Simulation summary

| compound | system | theory | remark | intensity-weighted centroid of the harmonic frequencies [cm^-1] | harmonic band position after H → D exchange [cm^-1] |
|---|---|---|---|---|---|
| α-cristobalite SiO₂(101) surface with 4.9 single silanol groups per nm² | band of the rock of CH3 bonded to Si (mixed with the antisymmetric Si-C stretch of CH3 bonded to Si; the 3rd highest in wavenumber of 3 such; 2 modes per cell) at the reacting site before the step O-SiMe3* + Sn(NMe2)4 → O-Sn(NMe2)3* + SiMe3(NMe2) (earlier: SiMe3(NMe2) binds at O-H and loses NMe2 as HNMe2), 1.6 nm² cell | r²SCAN+rVV10 | such values missed their lab check in r2SCAN+rVV10 | 676 | 518 |